| Crystal | Space group | Functional | Static dielectric constant ε_0 |
|---|---|---|---|
| BeMgCd₂Te₄ | Cm | GGA-PBEsol | 10.2 |
| MgIn₂Cl₄ | C2/m | GGA-PBEsol | 18.6 |